Calculated properties

Calculations on w-AlN:(Ti,C) with Ti substituting 4.17% of cations and C substituting 4.17% of anions (zero pressure, one Al46Ti2C2N46 SQS) with r2SCAN+rVV10 (remark: this method missed its lab check) yield a high-frequency relative permittivity ε∞ perpendicular to c of 4.41 and an optical dielectric constant along the c-axis of 4.75.
With r2SCAN meta-GGA, we obtain for Be-doped wurtzite ZnO with Be on 8.33% of cation sites ((0001) film, εxx = εyy = -2%, single SQS cell (Zn44Be4O48)) (remark: the same calculation in r2SCAN+rVV10 missed its lab check) a high-frequency relative permittivity ε∞ perpendicular to c of 4.11 and an optical dielectric constant along the c-axis of 4.28.
Calculations on wurtzite AlN with Ca on 8.33% of the cation sites and Si on 8.33% of the cation sites ((0001) film at +1% biaxial strain, one quasi-random Al40Ca4Si4N48 cell) with r2SCAN+rVV10 (remark: this method missed its lab check) yield a high-frequency relative permittivity ε∞ perpendicular to c of 4.38 and an optical dielectric constant along the c-axis of 4.53.
With r2SCAN+rVV10, we obtain for w-AlN:(Be,O) with Be substituting 4.17% of cations and O substituting 4.17% of anions (zero pressure, one Al46Be2N46O2 SQS) (remark: this method missed its lab check) a high-frequency relative permittivity ε∞ perpendicular to c of 4.13 and an optical dielectric constant along the c-axis of 4.32.
Calculations on Gd-doped wurtzite GaN with Gd on 4.17% of cation sites (zero pressure, one Ga46Gd2N48 SQS) with r2SCAN+rVV10 (remark: this method missed its lab check) yield a high-frequency relative permittivity ε∞ perpendicular to c of 5.53 and an optical dielectric constant along the c-axis of 5.67.
Calculations on La-doped wurtzite GaN with La on 16.7% of cation sites ((0001) film, εxx = εyy = -2%, single SQS cell (Ga40La8N48)) with DFT-LDA (remark: the same calculation in r2SCAN+rVV10 missed its lab check) yield a high-frequency relative permittivity ε∞ perpendicular to c of 6.56 and an optical dielectric constant along the c-axis of 6.81.
Calculations on Sc-doped wurtzite AlN with Sc on 50% of cation sites ((0001) film, εxx = εyy = 0%, single SQS cell (Al24Sc24N48)) with r2SCAN meta-GGA (remark: the same calculation in r2SCAN+rVV10 missed its lab check) yield a high-frequency relative permittivity ε∞ perpendicular to c of 5.32 and an optical dielectric constant along the c-axis of 5.65.
With DFT (PBEsol), we obtain for w-GaN:(Mg,O) with Mg substituting 4.17% of cations and O substituting 4.17% of anions (zero pressure, one Ga46Mg2N46O2 SQS) (remark: the same calculation in r2SCAN+rVV10 missed its lab check) a high-frequency relative permittivity ε∞ perpendicular to c of 5.76 and an optical dielectric constant along the c-axis of 5.93.
With DFT (PBEsol), we obtain for Sc-doped wurtzite AlN with Sc on 41.7% of cation sites ((0001) film, εxx = εyy = +2%, single SQS cell (Al28Sc20N48)) (remark: the same calculation in r2SCAN+rVV10 missed its lab check) a high-frequency relative permittivity ε∞ perpendicular to c of 5.69 and an optical dielectric constant along the c-axis of 6.18.
Calculations on wurtzite Al0.67Sc0.33N with Be on 2.08% of the cation sites and O on 2.08% of the anion sites (stress-free, one quasi-random Al31Sc16BeN47O cell) with r2SCAN+rVV10 (remark: this method missed its lab check) yield a high-frequency relative permittivity ε∞ perpendicular to c of 4.93 and an optical dielectric constant along the c-axis of 5.18.
With DFT-LDA, we obtain for Zn-V co-doped wurtzite AlN with 16.7% Zn and 8.33% V on the cation sites (zero pressure, one Al36Zn8V4N48 SQS) (remark: the same calculation in r2SCAN+rVV10 missed its lab check; the gap is narrow, which makes responses unsure) a high-frequency relative permittivity ε∞ perpendicular to c of 5.71 and an optical dielectric constant along the c-axis of 6.17.
Calculations on Zn-Ti co-doped wurtzite AlN with 25% Zn and 25% Ti on the cation sites (zero pressure, one Al24Zn12Ti12N48 SQS) with DFT-LDA (remark: the same calculation in r2SCAN+rVV10 missed its lab check) yield a high-frequency relative permittivity ε∞ perpendicular to c of 6.38 and an optical dielectric constant along the c-axis of 6.76.